{"compound": "La3InO3", "space_group": "C2/m, monoclinic", "system": "neutral native O interstitial (O_i), 28-site supercell", "method": "optPBE-vdW", "remark": "doubtful: the cell may not be fully relaxed", "electronic density of states near the Fermi level (within about 0.4 eV) [states/eV per atom]": 0.381}